Calculated properties

At the B3LYP-D4/C-PCM level, the second transition state in the aqueous cleavage of the Si-Cl bond of Si(OH)3-Cl by HF2⁻ (3 further explicit waters, etchant at 1 mol/L, associative path; at this point: Si-Cl breaks) shows a Si-Cl distance (bond to the leaving group) of 2.598 Å and a magnitude of the imaginary frequency of 95 cm-1.

At the r²SCAN level, HfO₂:Al,Ce (Pbcn, cation fractions 12.5% Al and 6.25% Ce, compensating V_O on 3.12% of O sites) (stress-free, Hf₂₆Al₄Ce₂O₆₂ SQS supercell, one configuration) (remark: not checked against measurements) shows a computed band gap (counting any defect levels) of 1.9 eV.

According to PBEsol, randomly placed Cl atoms on C sites in cubic TiC (titanium monocarbide) [Fm3̄m] (5.8 defects per 100 lattice sites, i.e. 12% of the C sublattice) has a root-mean-square displacement of the atoms from their lattice sites of 0.14 Å and a largest principal strain against the perfect crystal at equal volume (in any cell, uncertain by up to 2 points) of 0.4 %.

At the binary-encounter-Bethe (BEB) theory on Hartree-Fock orbitals with an ωB97M-V threshold level, gaseous InH2I (name: dihydridoiodoindium) (remark: not checked against measurements) shows a peak total electron-impact ionization cross section of 10.2 Å² and an electron energy at the peak of the ionization cross section of 59 eV.

At the r²SCAN level, the nitrogen dangling bond with two Ga and one Al back-bond neighbors near the interface between Al₂O₃ and Al₀.₂₅Ga₀.₇₅N(0001) (1.1 Å into the Al0.25Ga0.75N from interface 2, the N face, (000-1), of Al0.25Ga0.75N against Al2O3, total charge +1, reaction: among the atoms of N-H + H on an anion, a step that breaks N-H and O-H and forms N-H and O-H) (remark: one path at one site in one model; not checked against measurements) shows a reaction energy (final less initial state) of 0.00 eV.

At the scalar-relativistic ωB97M-V level, an isolated neutral La–Lu atom pair (lowest-lying state found, measured from the free-atom dissociation limit) (remark: not checked against measurements) shows an interaction energy (2.6 Å apart) of -1.099 eV.

At the r²SCAN+rVV10 level, polar orthorhombic (Pca21) HfO2 with uncompensated vacancies on 1.56% of the O sites ((001) film at -2% biaxial strain, Hf32O63 cell) shows a mean Born effective charge of Hf of 5.18 e and a mean Born effective charge of O of -2.63 e.

According to rev-vdW-DF2, gamma-N₃Nb₄ [I4/mmm] has a volume of 12 Å³ per atom.

At the optB86b-vdW on r²SCAN geometries level, vacancy-mediated migration of Pd in tetragonal CuAl₂ (copper dialuminide) [I4/mcm] (Al-substitutional, in a pair with V_Al, rich limits at Δμi = 0 or zero vacancy formation energy, whichever is reached first, without other compounds) (remark: the same calculation in r2SCAN missed its lab check; diffusion in real samples may be far faster) shows an activation energy of diffusion with equilibrium vacancies (Cu-rich) of 1.75 eV and an activation energy of diffusion with equilibrium vacancies (Al-rich) of 1.99 eV.

According to r²SCAN-D4/SMD//B3LYP-D4, Si–Si bond rupture on H₂O attack in aqueous medium (silicon represented by the cluster SiH(SiH₃)(OH)–SiH₃) (associative mechanism, in pure water, 3 extra water molecules treated explicitly) (remark: this method missed its lab check) has a Gibbs energy barrier at 25 °C (largest rise from the reactants or any minimum reached first) of 99.6 kJ/mol and a log10 of the Eyring rate per bond in s⁻¹ (25 °C, in pure water) of -4.7.

At the ωB97X-D3(BJ) level, the reactant complex of the gas-phase reaction Hf(CH3)2Cp2 + Si(OH)(CH3)(OSiH3)2 → Hf(OSi(CH3)(OSiH3)2)(CH3)2Cp + CpH (singlet; second reactant: a molecular model of a silanol beside a methyl; surface modeled: a low-k organosilicate) shows a Hf-C distance (bond that the reaction breaks) of 2.49 Å, a Hf-C Mayer bond order (bond that the reaction breaks) of 1.77, a H-O distance (bond that the reaction breaks) of 0.97 Å, a H-O Mayer bond order (bond that the reaction breaks) of 0.86, a Hf-O distance (bond that the reaction forms) of 3.69 Å and a Hf-O Mayer bond order (bond that the reaction forms) of 0.06.

At the r²SCAN+rVV10 level, hexagonal C (carbon) [P6₃/mmc] (layered graphitic form, fully relaxed tensile deformation in the [21̄1̄0] direction) shows a strain energy (at 1% tensile strain) of 2.8 meV/atom, a strain energy (at 2.5% tensile strain) of 17.4 meV/atom, a strain energy (at 5% tensile strain) of 66.8 meV/atom, a strain energy (at 7.5% tensile strain) of 143.2 meV/atom, a strain energy (at 10% tensile strain) of 242.5 meV/atom and a strain energy (at 12.5% tensile strain) of 360.5 meV/atom.